Simulation summary

crystal  symmetry  functional  net moment [μB/atom]
HFeSe2  Pnnm, orthorhombic  DFT (LDA)  0.16